Formula  System  Functional  Remark  log10 of the relative uptake rate on Mo(110) versus SiOCH at 250 °C  log10 of the relative uptake rate on Mo(110) versus SiOCH at 350 °C
bare Mo(110) versus methylated amorphous SiO2 (a model of SiOCH), with 2.8 Si-CH3 and 1.4 OH per nm²  initial uptake of bis(ethylcyclopentadienyl)ruthenium after the inhibitor aniline (100 Pa; a layer with a one-molecule gap in each cell wherever it stays), precursor at 10 Pa  transition-state theory on rev-vdW-DF2//r2SCAN+rVV10 (no better than guessing on published processes)  this method missed its lab check on sticking probabilities; first steps on ideal surfaces, not a film's selectivity; one patch of a glass that a learned potential made; the slab may have a lower form; this approach missed its lab check on selectivity; uptake on SiOCH is rough  17.8  15.0